DFT results

compound; symmetry; system; functional; remark; result
vacancy-compensated La-doped Pca2₁ ZrO2, La on 6.25% of cation sites and vacancies on 1.56% of O sites; -; Zr30La2O63 SQS (one configuration), (001) film strained biaxially by -3%, collective polarization reversal, anions crossing the cation planes, Pbcm-mediated; HSE06 on r2SCAN+rVV10 geometries; not checked against measurements; switching barrier Eb 118.3 meV per formula unit
wurtzite GaN; P63mc; Ca on Ga's site next to Sn on Ga's site, charge +1, spin 1/2, about C1 symmetry; r2SCAN on HSE06 geometries; -; "net unpaired spin on all calcium atoms combined 0.04 electrons; net unpaired spin on all gallium atoms combined -0.03 electrons; net unpaired spin on all nitrogen atoms combined 0.99 electrons; net unpaired spin on all tin atoms combined 0.00 electrons"
ZnF2(110); -; ligand transfer F* + NbCl5 → Cl* + NbFCl4, which hands Cl to a top Zn atom (originally bonded to 5 F), cell area 1.65 nm²; RPBE//r2SCAN+rVV10; not checked against measurements; energy of the lowest-energy bound state located relative to the separated reactants -0.11 eV
pristine Ni(111); -; ordered monolayer of the phosphonic acid C6H7O3P (R-PO(OH)2 → RPO3* + H2, R = phenyl), 3.21 molecules/nm², 1 per cell; rev-vdW-DF2; not checked against measurements; "reaction energy per molecule relative to the uncoated surface and gas-phase molecules (negative = favorable) -1.05 eV; SAM formation energy per area vs the unfunctionalized surface and gas-phase precursor (favorable when negative) -3.4 eV/nm²; substrate workfunction (WF) before SAM deposition 5.36 eV"
freestanding Hf0.5Zr0.5O2 membrane with (111) faces and 6 cation layers, derived from the polar oIII polymorph (Pca2_1); -; polar axis c, Hf and Zr in alternate planes, with 1 × (OH⁻ added on the positive face and H⁺ added on the negative face), doped with 1 Si for Hf per 45 Å² cell, dopants in the outermost cation layer at the polarization's negative face; r2SCAN+rVV10; "not checked against measurements; includes a lasting rearrangement of the host; sensitive to the arrangement of H; the k-mesh can miss a band edge"; "ionization energy at the positive polar face 6.57 eV; VBM depth below the vacuum level of the negative polar face 6.83 eV; electron affinity of the positive polar surface 2.75 eV; χ (P⁻ surface) 3.00 eV; calculated energy gap (counting any surface states) 3.83 eV"
SiH3SiH2 adsorbed on Si-terminated Mo3Si(110) precovered with 14.8 F per nm²; -; 1.35 nm² cell; r2SCAN+rVV10//rev-vdW-DF2; "the same calculation in rev-vdW-DF2 missed its lab check on clean surfaces; the surface itself rearranges; the layer rearranges into a higher form than its reference, and a lower one may exist; an adsorbate has partly split; the layer has a lower arrangement that the search missed; may include a further rebuilding of the surface"; E_ads − E_ads(clean surface), positive if weaker 1.84 eV
aqueous [Cu(C4H2O4)(H2O)2]⁻; -; "T-shaped, singlet, ligand bound by 1 carboxyl O; ligand, in any protonation state: maleate"; ωB97M-V/SMD//B3LYP-D4 with no outer waters; -; "Cu partial atomic charge (IAO) 0.72 e; intrinsic atomic orbital charge on the maleate ligand -1.77 e; mean IAO partial charge on the H₂O ligands 0.03 e; maximum hydrogen IAO charge 0.441 e"
silicon; -; Au_Si-Se_Si associate, spin-polarized, total moment 2 μB at charge state +1 and 1 μB at charge state 0; HISS; "the spin is unsure; such values missed their lab check"; "luminescence band width at 0 K for capture of an electron by the defect with charge +1 0.11 eV; emission FWHM at 0 K for hole capture in charge state 0 0.13 eV"
Si monovacancy near the SiO2/Si(001) interface (model 3); -; in Si, 3.4 Å from interface 1, site coordinated by 4 Si, EF at the Si VBM, chemical potential referenced to Si; HISS; "one site in one model; a nearby site is lower; a lower state of another sort isn't counted; includes a wider rearrangement of the stack; not checked against measurements"; E_form(q = 0) 3.96 eV
aqueous cleavage of the Si-O bond of Si(CH3)(OH)2-OSiH3 (a cluster model of a low-k organosilicate) by water (helped by F⁻); -; 3 extra explicit H2O, [etchant] = 1 M, associative pathway; ωB97M-V/C-PCM//B3LYP-D4; this method missed its lab check; "Gibbs free energy of the intermediate (adduct) relative to the separated reactants at 25 °C 72.7 kJ/mol; Gibbs free energy of TS2 (Si–O bond cleavage with H transfer) relative to the separated reactants at 25 °C 83.5 kJ/mol"
low-cristobalite SiO2(101) (single-silanol coverage: 4.9 nm⁻²); -; band of the Mo-O stretch of O bonded to Mo (one mode per cell) at the reacting site before the step O-MoOCl3* + H → O-MoOCl2* + HCl (earlier: MoOCl4 binds at O-H and loses Cl as HCl), simulation cell of 1.6 nm²; DFT-PBEsol; such values missed their lab check in r2SCAN+rVV10; wave number (harmonic) 1038 cm^-1
intermediate of the gas-phase ligand exchange Pt(CH3)2(cod) + AlH(CH3)2 → PtH(CH3)(cod) + Al(CH3)3; -; "singlet, with both the old and the new bonds; cod: 1,5-cyclooctadiene"; ωB97X-D3(BJ); -; "ΔS(298 K, 1 bar) relative to separated reactants -191.9 J/(mol K); Pt···Al separation in the additional bonding contact between the reactants 2.52 Å; Mayer bond order (MBO) of the additional Pt–Al bond linking the reactants 0.28; Σq_Hirshfeld (atoms of reactant 1) 0.18 e"